HSE06 ΔSCF on r2SCAN+rVV10 geometries predicts that a C atom (in a molecule with no bond to the surface; bonded to 2 H and 2 C) of intact adsorbed (3-aminopropyl)triethoxysilane on α-cristobalite SiO₂(101) slab with single (Q3) silanols at a coverage of 4.9 nm⁻² (areal coverage of 0.61 per square nanometer) (remark: not checked against measurements) has a core-level C 1s binding-energy shift (relative to C bonded to 2 H and 2 C in gaseous APTES) of 0.45 eV.

r2SCAN ΔSCF on r2SCAN+rVV10 geometries gives a C atom (in CH3; bonded to 3 H, and to 3 Ru of the surface) of reacted AlMe2(OiPr) (split into C4H10AlO (on Ru) and CH3 (on Ru)) on bare Ru(0001) (coverage 0.99 per nm²) (remark: not checked against measurements; other products may be lower) a C 1s XPS chemical shift from C bound to 3 H and one Al in gas-phase (CH3)2AlOCH(CH3)2, with the work function of the surface before adsorption added of -0.34 eV, an initial-state part of the C 1s shift (relative to C bonded to 3 H and Al in gaseous AlMe2(OiPr), after adding the adsorbate-free surface's work function) of 2.91 eV and a final-state (screening) part of the C 1s shift (relative to C bonded to 3 H and Al in gaseous AlMe2(OiPr), after adding the adsorbate-free surface's work function) of -3.25 eV.

r2SCAN ΔSCF on r2SCAN+rVV10 geometries predicts that a C atom (in C7H9Ru; bonded to H, 2 C and Ru; one of 4 alike) of the adsorbed product of the step O-H* + Ru(EtCp)(dmpd) → O-Ru(EtCp)* + Hdmpd (dmpd = 2,4-dimethylpentadienyl) on hydroxylated monoclinic HfO2(-111), with 2.3 terminal OH and 2.3 bridging OH per nm² (coverage 0.76 per nm²) (remark: not checked against measurements; the product may have lower forms) has a core-level C 1s binding-energy shift (relative to C bonded to H, 2 C and Ru in gaseous Ru(EtCp)(dmpd), 1.42, 1.43 and 2.20 Å from its heavy neighbours) of 0.08 eV, an initial-state part of the C 1s shift (relative to C bonded to H, 2 C and Ru in gaseous Ru(EtCp)(dmpd), 1.42, 1.43 and 2.20 Å from its heavy neighbours) of 0.89 eV and a final-state (screening) part of the C 1s shift (relative to C bonded to H, 2 C and Ru in gaseous Ru(EtCp)(dmpd), 1.42, 1.43 and 2.20 Å from its heavy neighbours) of -0.81 eV.

PBEsol ΔSCF on r2SCAN+rVV10 geometries gives a C atom (in C5H13AlO; bonded to 3 H and Al; one of 2 alike) of reacted AlMe2(OiPr) (inserted into a surface Si-Si bond) on Si(100)-(2×1) with two H atoms per dimer, one at each end (areal coverage of 0.85 per square nanometer) (remark: not checked against measurements; other products may be lower) a C 1s photoelectron binding-energy shift ΔEb, taking C bonded to 3 H and Al in gaseous Me2Al(O-i-Pr) as zero of -1.74 eV.